Computed values

Calculations on a N vacancy adjacent to Ca incorporated on the Al sublattice (VN–CaAl) in wurtzite aluminium nitride (charge +1, spin 1/2, about Cs symmetry, nucleus: N with 4 Al at 1.85 to 1.91 Å, 1.85 Å from the atom with the most spin, mean of 2 alike) with DD-PBE0 on HSE06 geometries yield an isotropic hyperfine parameter A$_{iso}$ of ¹⁴N of 7.96 MHz, a ¹⁴N anisotropic hyperfine constant b (A∥ = a + 2b) of 1.90 MHz, a ¹⁴N NQCC of 0.44 MHz and a spin-up minus spin-down electron count in the atom's Voronoi cell of 0.037 electrons.